{"formula": "3C-silicon carbide", "case": "palladium interstitial defect (Pd(i))", "xc": "HSE", "d_NN(Pd–C) at q = +2 [Å]": 1.86, "d_NN(Pd–C) at q = +1 [Å]": 1.96, "d_NN(Pd–C) at q = 0 [Å]": 2.07}
{"formula": "C", "sg": "Fd-3m", "case": "Pd on C's site", "xc": "r²SCAN", "d_NN(Pd–C) at q = -2 [Å]": 1.85, "Pd off-site displacement, q = -2 [Å]": 0.13}